HSE06 on r²SCAN geometries predicts that an O atom (bonded to 3 Ga; 3.03 Å from the defect) at an O vacancy (charge +2; the missing O was bonded to 3 Ga; nearest metals Ga at 1.8 Å, Ga at 2.1 Å, Ga at 2.3 Å, In at 2.8 Å and Ga at 3.3 Å) in a-In–Ga–Zn–O with cation ratio In:Ga:Zn = 1:4:1 (remark: such values missed their lab check; a learned potential made the glass; includes a lasting rearrangement of the glass) has an oxygen-17 quadrupolar coupling C_Q of -5.13 MHz.

PBEsol ΔSCF on r²SCAN+rVV10 geometries predicts that an O atom (in C8H10O2Ru; bonded to C, and to Ru of the surface; one of 2 alike) of the adsorbed product of the step Ru(dmbd)(CO)3 → Ru(dmbd)(CO)2* + CO* (dmbd = 2,3-dimethylbutadiene) on Ru(0001) with a quarter monolayer of atomic oxygen adsorbed at hcp hollows in a (2×2) arrangement (surface coverage 0.99 nm⁻²) (remark: not checked against measurements; the product may have lower forms) has a work-function-corrected O 1s binding-energy shift (φ of the adsorbate-free surface added) relative to C-bound O in the free Ru(dmbd)(CO)₃ molecule of -2.71 eV.

rev-vdW-DF2 predicts that cyclopentadienyl on the Ni(111) surface (surface cell area 1.32 nm²) (remark: not checked against measurements; at best metastable in rev-vdW-DF2) has a mean formation energy per adsorbate at 3.8 per nm², against CH₄(g) and H₂(g) of 5.01 eV.

transition-state theory on r²SCAN+rVV10 gives the reaction [C6H4N3]* + Ru(EtCp)2 → EtCp* + [C6H4N3]Ru(EtCp) (Ru(EtCp)2 = bis(ethylcyclopentadienyl)ruthenium) at a full inhibitor layer of benzotriazole (bound by benzotriazole + OH* → C6H4N3* + H2O; 2.1 per nm²), less one molecule per cell, on amorphous SiO₂ with 4.1 OH/nm² (1.45 nm² surface unit cell, gas-phase pressure of 10 Pa) (remark: not checked against measurements; from a constrained structure, not a true saddle; one patch of a glass that a learned potential made; the reference layer relaxed to a lower form; the slab has a lower form; with estimated vibrations) a log10 of the frequency factor for reaction of the adsorbed molecule in s⁻¹ at 250 °C of 13.7 and a log10(k/s⁻¹) from the adsorbed state at 250 °C of -10.8.

r²SCAN+rVV10 predicts that 2L WS₂ (R-type, AbA BcB → AbA CaC sliding) (P = 2 GPa along the layer normal, ABC notation starting at the bottom, uppercase for anion sites) (remark: not checked against measurements) has an in-plane lattice constant held at the single-layer value of 3.173 Å, a change in the electrostatic potential rise from the vacuum below to the vacuum above of 163.7 mV, a switchable 2D polarization (half the absolute change in out-of-plane dipole moment per unit area) of 0.725 pC/m, a sliding energy barrier of 24.55 meV per unit cell, an activation energy per unit area for layer sliding of 2.815 meV/Å² and a τ_max for interlayer sliding of 772 MPa.

r²SCAN+rVV10 gives S adsorbed on clean Cu(111), coverage 13.7 nm⁻² (0.66 nm² surface cell) (remark: a rebuilt layer, which a real surface needn't reach) a back bonds broken per computational cell of 44.

rev-vdW-DF2 gives the surface reaction CHC_ads → C2_ads + H_ads on NiSi(111), Ni/Si termination (remark: not checked against measurements) a ΔE of reaction with adsorbates at infinite separation of -0.03 eV.

transition-state theory on r²SCAN+rVV10 predicts that the reaction Hf(NMe2)4 → C8H23HfN4* + H* (by C-H scission; Hf(NMe2)4 = tetrakis(dimethylamido)hafnium) at a full inhibitor layer of CF3COOH (bound by CF3COOH → C2OF3* + O* + ½ H2; 3.4 per nm²), less one molecule per cell, on bare W(110) (1.48 nm² cell, gas at 10 Pa) (remark: not checked against measurements; the adsorbed precursor is ionized, so this holds only at about one per cell; with estimated vibrations) has a log10 of the frequency factor for reaction of the adsorbed molecule in s⁻¹ at 250 °C of 8.5 and a log10(k/s⁻¹) from the adsorbed state at 250 °C of 9.0.

r²SCAN+rVV10 predicts that initially bare diamond(100), with symmetric dimers (2×1), after adsorbing 23.7 O per nm² (1.01 nm² cell) (remark: a rebuilt layer, which a real surface needn't reach; r2SCAN+rVV10's magnetism here may be an artefact) has a mean Bader charge per added oxygen atom bonded to 2 C of -1.10 e and a mean O-C bond distance for added O coordinated to 2 C of 1.386 Å.

rev-vdW-DF2 predicts that enol acetylacetone adsorbed on clean Rh(111) (undissociated, 1.01 molecules/nm²) (remark: the same calculation in r2SCAN+rVV10 missed its lab check) has an energy of adsorption, negative when adsorption is favorable of -1.59 eV.

r²SCAN-D4//ωB97X-D3(BJ) gives the gas-phase dissociative ionization e⁻ + SnCl2(NMe2) → SnCl(NMe2) + Cl⁺ + 2 e⁻ (remark: not checked against measurements) a thermochemical reaction threshold ΔE(0 K) of 15.46 eV.

DD-r²SCAN gives a complex of a Si substitutional on Hf and a native O interstitial in monoclinic HfO₂ (minimum-energy configuration at every charge state) (remark: not checked against measurements) a min eig(Pij), elastic dipole tensor, q = -2, EF − E_VBM = 0 (positive for expansion) of -15.3 eV, an elastic dipole P_mid (intermediate eigenvalue, positive for outward expansion of the crystal), charge -2, EF = VBM of -3.1 eV and a maximum principal elastic dipole, charge -2, EF − E_VBM = 0 (positive for expansion) of 11.3 eV.

r²SCAN+rVV10 predicts that the reaction SiH3(g) + H* → SiH4(g) (abstraction by a radical) at a surface Si atom at a step's edge on hydrogen-terminated Si(001)-2×1 surface with SB steps in the non-rebonded configuration (4.73 nm² surface cell) has a TS distance between the Si and H atoms that become bonded of 2.02 Å, a d(Si–H) at the TS (bond cleaved) of 1.58 Å and a minimum possible magnitude of the imaginary frequency at the saddle point of 292 cm^-1.

RPBE//rev-vdW-DF2 predicts that Al/Ir-terminated IrAl(110) with an adlayer of H atoms (surface cell area 1.02 nm²) (remark: not checked against measurements) has a mean formation energy per adsorbate at 1.0 per nm², against H₂(g) of -0.52 eV, a mean formation energy per adsorbate at 3.9 per nm², against H₂(g) of -0.58 eV, a mean formation energy per adsorbate at 5.9 per nm², against H₂(g) of -0.55 eV, a mean formation energy per adsorbate at 7.8 per nm², against H₂(g) of -0.53 eV, a mean formation energy per adsorbate at 11.7 per nm², against H₂(g) of -0.49 eV and a mean formation energy per adsorbate at 13.7 per nm², against H₂(g) of -0.47 eV.

rev-vdW-DF2//r²SCAN+rVV10 gives the reaction Ca* + F* + CH3COOH(g) → Ca(CH3COO)* + HF(g) at a top Ca atom (originally bonded to 7 F) on CaF2(111) (1.52 nm² cell) (remark: not checked against measurements) an energy change on ligand uptake of 0.18 eV.

LAK on r²SCAN geometries predicts that a Ga atom (bonded to 4 O at 1.83 to 1.88 Å) (the lower in coupling of 2 such) in a-In–Ga–Zn–O with cation ratio In:Ga:Zn = 1:2:1 (pristine structure from quench run 2) (remark: such values missed their lab check; a learned potential made the glass) has a quadrupole interaction constant C_Q of the ⁷¹Ga nucleus of 7.5 MHz.

LC-ωPBE-D3(BJ)/SMD//B3LYP-D4 gives the oxidative reaction of the HO₂⁻ ion with the Ge–Ge linkage of GeH₂(OH)–GeH₃ (a molecular model of germanium) in aqueous medium (extra explicit H2O: 3, etchant: 1 mol/L, path: alternative to lowest found, mechanism: multistep oxidation) (remark: this method missed its lab check; rough, as a constrained structure stands in for a saddle; ωB97M-V's barriers for Ge and SiGe are far above those from measured etch rates) a Gibbs free energy of activation ΔG‡ at 25 °C for the greatest climb from the reactants or any previously reached minimum of 122.0 kJ/mol.

B2GP-PLYP-D3(BJ)//ωB97X-D3(BJ) gives the gas-phase dissociation SnCl(NMe2)2 → SnCl(NMe2) + NMe2 (remark: not checked against measurements) a bond dissociation energy D_0 of 0.66 eV.

DFT-r2SCAN predicts that an O atom (bonded to 3 In; 3.15 Å from the defect) at interstitial H (charge -1; as H on metal; nearest metals Zn at 1.7 Å, Zn at 1.7 Å, Ga at 2.2 Å, In at 2.8 Å and In at 3.0 Å) in non-crystalline InGaZnO₄ (remark: such values missed their lab check; a learned potential made the glass; usually not the lowest form at this charge) has an oxygen-17 quadrupolar coupling C_Q of 2.89 MHz and an EFG asymmetry parameter η of 0.63.

B3LYP-D4/C-PCM with no outer waters predicts that aqueous-phase [Cu(C₂H₆O₇P₂)(H₂O)₃] (square pyramidal, doublet, ligand bound by 2 phosphoryl O, protonated at alcohol O and phosphoryl O ×2; ligand, in any protonation state: 1-hydroxyethane-1,1-diphosphonate) has an O–H distance for the bond involving the most positive hydrogen atom of 0.972 Å, a zero-point vibrational energy of 480.0 kJ/mol and a coordination number of Cu of 5.

DFT-HSE06 predicts that a F substitutional on O in tetragonal HfSiO₄ [I4₁/amd, tetragonal] (charge 0, spin 1/2, about Cs symmetry, nucleus: O with 1 Si at 1.61 Å and 2 Hf at 2.17 Å, 1.61 Å from the atom with the most spin) (remark: this charge is never the stable one) has a ¹⁷O isotropic hyperfine coupling constant of -66.5 MHz, an axial component of the ¹⁷O hyperfine tensor, (A∥ − A_iso)/2 of -9.28 MHz, a spin density integrated over the atom's Voronoi cell of 0.058 electrons, a net s-electron spin within the atom's projector augmented-wave sphere of 0.007 electrons and a local p-channel spin population (PAW-sphere projection) of 0.038 electrons.

r²SCAN+rVV10 gives the reaction MoCp2H2 → C10H11Mo* + H* (by C-H scission; MoCp2H2 = bis(cyclopentadienyl)dihydridomolybdenum) at a full inhibitor layer of acetic acid (bound by AcOH → C2H3O* + O* + ½ H2; 3.9 per nm²), less one molecule per cell, on pristine Mo(110) (1.54 nm² supercell) (remark: the inhibitors move aside, over an unknown barrier) a transition-state C–H distance (reacting atoms) of 1.47 Å, a transition-state H–Mo distance (reacting atoms) of 2.72 Å and a transition-state C–Mo distance (reacting atoms) of 2.53 Å.

DFT-r2SCAN predicts that an O atom (neighbours Ga at 1.87 Å (which has 4 O), Ga at 1.90 Å (5 O), Ga at 1.93 Å (4 O); 2.35 Å from the defect) at interstitial H (charge -1; as H on metal; nearest metals Ga at 1.7 Å, Ga at 1.8 Å, Ga at 2.3 Å, Ga at 2.8 Å and In at 3.3 Å) in amorphous indium gallium oxide with an atomic In:Ga ratio of 1:5 (remark: not checked against measurements; a learned potential made the glass; usually not the lowest form at this charge; without the cell's charged background, about 0.2 eV higher per unit of positive charge; with the core hole its sign may differ) has an O 1s BE shift (initial state only) vs. mean O BE of the defect-free film of 0.01 eV and an initial-state ΔBE(O 1s) vs. the same atom without the defect of -0.74 eV.

HSE06 (partly with r²SCAN force constants) + T-matrix and Boltzmann transport gives a H substitutional on O in rutile SnO₂ [P4₂/mnm, tetragonal] (charge state +1, free-carrier scattering neglected, defect concentration 1 × 10²⁰ cm⁻³, directionally averaged) (remark: the same calculation in r2SCAN missed its lab check on dopants that give free carriers; the defect's scattering is probably a little low) a lattice thermal conductivity κL at 300 K for a boundary mean free path of 20 nm of 10.6 W/(m·K), a lattice thermal conductivity κL at 300 K for a boundary mean free path of 100 nm of 17.7 W/(m·K) and a lattice thermal conductivity κL at 300 K for a boundary mean free path of 1000 nm of 24.7 W/(m·K).